First-principles data

Task: estimate the PBE0-D3(BJ)//ωB97X-D3(BJ) result for the protonolysis reaction Sn(CH$_3$O)$_2$(CH$_3$)$_2$(g) + CH$_3$OH(g) → Sn(CH$_3$O)$_3$(CH$_3$)(g) + CH$_4$(g) (remark: the same calculation in ωB97M-V missed its lab check on activation energies).
Answer: ΔH‡ (298 K, singlet path, vs. separated reactants) 111.1 kJ mol⁻¹